First-principles data

Task: estimate the rev-vdW-DF2 result for Rh(acac)(CO)2* → Rh(acac)(CO)* + CO* on Rh(211) (H precoverage 11.2 nm⁻²) (1.78 nm² cell, acac: acetylacetonate) (remark: this method missed its lab check on clean surfaces' barriers).
Answer: activation energy (E_a) relative to the adsorbed reactant state 0.13 eV, E_a,app (from the gas-phase reactant) -2.89 eV and E_TS(covered) − E_TS(clean), both relative to the gas phase 1.11 eV

Q: What does optB88-vdW//rev-vdW-DF2 give for Si2Cl6* → 2 SiCl3* over Si-precovered, Si-terminated NiSi2(111) at an extra Si density of 15.6 nm⁻² (1.15 nm² of surface per periodic cell) (remark: the same calculation in rev-vdW-DF2 missed its lab check on clean surfaces' barriers; a lower path, on which other bonds change too, may exist; only an estimate, as no saddle converged; further bonds break past the saddle)?
A: The activation energy (E_a) relative to the adsorbed reactant state is 2.12 eV and the E_a,app (from the gas-phase reactant) is 1.51 eV.

Q: What does optB88-vdW//rev-vdW-DF2 give for the reaction Ta(CH3)3Cl2* → Ta(CH3)2Cl2* + CH3* on Al-terminated Al3Ta(110) precovered with 3.6 CH3CH(CH2)CH3 per nm² (1.4 nm² of surface per periodic cell) (remark: the same calculation in rev-vdW-DF2 missed its lab check on clean surfaces' barriers; DFT didn't follow the whole path)?
A: The activation energy (E_a) relative to the adsorbed reactant state is 1.18 eV and the E_a,app (from the gas-phase reactant) is 0.48 eV.

Task: estimate the RPBE//rev-vdW-DF2 result for the reaction HCOOH* → HCOO* + H* on Ir(111) precovered with 3.1 acac per nm² (1.61 nm² cell, acac: acetylacetonate) (remark: the layer rearranges into a lower form than its reference; the layer has a lower arrangement that the search missed; counts from the reactant's rearranged layer; the top may be too high, as its layer is in a higher form than the reactant's; the search may have missed a lower arrangement of the layer).
Answer: activation energy (E_a) relative to the adsorbed reactant state 2.02 eV

Task: estimate the r2SCAN+rVV10//rev-vdW-DF2 result for the Al–Cl scission step Al(CH3CH(CH2)CH3)2Cl* → Al(CH3CH(CH2)CH3)2* + Cl* on the Al/Cu termination of η2-CuAl(001) (axes b < c < a) (remark: the same calculation in rev-vdW-DF2 missed its lab check).
Answer: activation energy (E_a) relative to the adsorbed reactant state 0.61 eV and E_a,app (from the gas-phase reactant) -1.46 eV

Q: What does RPBE//rev-vdW-DF2 give for the dissociation of adsorbed SiCH3 into adsorbed CH3 and adsorbed Si on the Si/Ti-terminated (0001) surface of Ti5Si3 (remark: the program warned about an electronic state; the barrier may be too low, as DFT didn't follow the whole path)?
A: The activation energy (E_a) relative to the adsorbed reactant state is 1.07 eV.

Task: estimate the rev-vdW-DF2 result for H elimination from adsorbed SiH2Cl2 to adsorbed SiHCl2 on Si-terminated IrSi(011) (lattice axes b < a < c) carrying 5.1 F/nm² (1.57 nm² of surface per periodic cell) (remark: this method missed its lab check on clean surfaces' barriers; it may split as it lands).
Answer: activation energy (E_a) relative to the adsorbed reactant state 0.10 eV

Task: estimate the optB88-vdW//rev-vdW-DF2 result for CH3CHCH2N(CH3)CH3(ads) → CH3CHCH2(ads) + N(CH3)2(ads) on Al/Cu-terminated θ CuAl2(101) (remark: the same calculation in rev-vdW-DF2 missed its lab check).
Answer: activation energy (E_a) relative to the adsorbed reactant state 1.10 eV